DFT results

Task: estimate the PBE+U result for Ir2CrO6 (P42/mnm).
Answer: volume 10.8 Å³/atom